Calculated properties

When a nanosheet of GeSe (R-3m, no. 166) (1 layer) is calculated with HSE (remark: doubtful: it includes the strain energy of another functional's geometry), the enthalpy of formation is -0.2 eV per atom.
We ran HSE on the Hf-Mo-Fe compound Hf5MoFe4 (P4/mmm, no. 123) and found that its calculated band-gap energy is 0.0 eV.
We ran LDA on a neutral rhodium-site vacancy in Sr-Mg-Rh compound SrMgRh4 (F-43m, no. 216) (24-atom cell, from the pure elements) (remark: doubtful: it includes the strain energy of another functional's geometry) and found that its E_f is 1.1 eV.
When Ru substituting for Fe in FeSi2 (P4/mmm) (1 in 8) is calculated with r²SCAN, the substitution energy is -0.3 eV.
When the Co-Ni-Cu compound Co2Ni3Cu2 (Cm, no. 8) is calculated with EAM (force field), the bulk modulus B_0 is 162 GPa.
When the (001) surface plane of Nb-W-Mo compound NbW2Mo8 (C2/m, no. 12) (11.9 Å film) is calculated with vdW-DF2, the electronic DOS in a window of about ±0.2 eV centered on the Fermi energy is 0.705 states/eV per atom.
When the neutral oxygen self-interstitial in FeIO6Rb (P312, no. 149) (27-atom cell) is calculated with r²SCAN, the maximum change in position of a host atom is 0.050 angstrom.
When NbOBrI2 (C2/m) is calculated with HSE, the calculated maximum bandgap in the neighbourhood of the Fermi energy is 1.397 eV and the calculated energy of the lowest unoccupied state relative to the highest occupied state is 1.397 eV.
When the (11-20) surface of Mo3RuCo2Si3 (P3m1) (7.9 Å film) is calculated with HSEsol (remark: doubtful: it includes the strain energy of another functional's geometry), the surface formation energy is 2.5 J/m².
We ran r²SCAN on a neutral tellurium-site vacancy (site 2 of 2) in rhodium telluride (Rh2Te) (P31m, no. 157) (27-atom cell, Rh-rich) and found that its E_f is 2.6 eV.
When the (110) surface of Fe8Ga (I4/mmm) (11.9 Å film) is calculated with r²SCAN, the average nearest-neighbor distance is 2.463 angstrom, the slab thickness d between the centres of the outermost atoms is 10.26 angstrom and the closest atom–atom distance is 2.436 angstrom.
When Cl substituting for Se (next to 2 Bi, 1 La and 3 Li) in Li2LaBiSe4 (P2/m) (1 in 16) is calculated with r2SCAN+D3(BJ) (remark: doubtful), the substitution energy is -0.2 eV.
We ran r²SCAN on the Ta-Nb-Mo-Cr compound TaNbMoCr (F-43m, no. 216) and found that its unit-cell edge length a is 6.312 angstrom, its ρ is 11.14 g/cm^3, its average nearest-neighbor distance is 2.733 angstrom and its closest atom–atom distance is 2.733 angstrom.
When a (100)-oriented film of La-Ir-Al compound LaIrAl3 (about 9 Å thick) is calculated with HISS+SOC (remark: doubtful), the electronic DOS in a window of about ±0.2 eV centered on the Fermi energy is 0.479 states/eV per atom.
When AsCaNNi(100) surface (P4/nmm, no. 129) (5.5 Å film) is calculated with LDA, the electronic DOS in a window of about ±0.2 eV centered on the Fermi energy is 0.391 states/eV per atom.
When carbon substituting for sulfur (site 3 of 3) in hexagonal Ga2S3 (1 in 18) is calculated with r2SCAN+rVV10, the substitution energy is 5.1 eV.
When the Au-Ag-In compound Au4Ag5In (C2/m, no. 12) is calculated with HSE, the calculated band-gap energy is 0.0 eV.
We ran r2SCAN+rVV10 on carbon substituting for oxygen (site 1 of 4) in barium niobium oxide (BaNb7O9) (P4/mmm, no. 123) (1 in 18) and found that its substitution energy is 6.0 eV.
We ran HSE on a neutral Sn-on-Hf antisite in SnHf2MoS8 (C2/m) (24-atom cell) and found that its electronic DOS in a window of about ±0.4 eV centered on the Fermi energy is 0.229 states/eV per atom.
When GePd5PtSi2(010) surface (Amm2, no. 38) (22.3 Å film) is calculated with r²SCAN, the average nearest-neighbor distance is 2.425 angstrom, the slab thickness d between the centres of the outermost atoms is 20.61 angstrom and the closest atom–atom distance is 2.320 angstrom.
When undoped SZn (zincblende, F-43m) is measured, the band gap is 3.8 eV (direct). We ran sX-LDA on manganese substituting for zinc in cubic SZn (1 in 16) and found that its calculated maximum bandgap in the neighbourhood of the Fermi energy is 2.897 eV, its calculated energy of the lowest unoccupied state relative to the highest occupied state is 2.897 eV, its net μ_spin per cell is 5 μB and its largest local magnetic moment (spin contribution) is 4.659 μB.
When gallium substituting for silicon (next to 3 Ni and 6 Ti) in titanium nickel silicide (TiNiSi) (P-62m, no. 189) (1 in 9) is calculated with r2SCAN+SOC, the substitution energy is 1.0 eV.
We ran HSE on a neutral titanium-site vacancy in Ti-Co-Al compound TiCoAl5 (P4/mmm, no. 123) (28-atom cell) and found that its electronic DOS in a window of about ±0.4 eV centered on the Fermi energy is 0.285 states/eV per atom.
We ran GGA-PBEsol on the Ru-Co-Zn compound RuCoZn6 (Pmm2, no. 25) and found that its calculated band-gap energy is 0.0 eV.